{"compound": "(010)-cut slab of θ-Al2O3 (C2/m) with 10 cationic layers and vacuum on both sides", "system": "top and bottom surfaces each with 6 H2O added per 64 Å², Miller indices of the 11.8 × 2.9 × 5.6 Å cell", "method": "r2SCAN+rVV10", "remark": "not checked against measurements", "E − E(bulk R-3c corundum + free H2O) at 0 K [meV per cation]": 5.0, "relative energy of the source crystal with respect to bulk corundum-type α (R-3c) [meV per cation]": 76.9}